Task: estimate the LDA result for ordered Sn0.0625Si0.4375Ge0.5 (No. 8) (biaxial ε∥ = +1.2%, (100) plane) (remark: doubtful: the gap is so narrow that the bands may be inverted).
Answer: hole mass (harmonic mean over directions) 0.097 m_e

Q: What does PBE give for ordered Sn0.5Ge0.5O2 (No. 88) (remark: doubtful)?
A: The hole mass (harmonic mean over directions) is 6.813 m_e.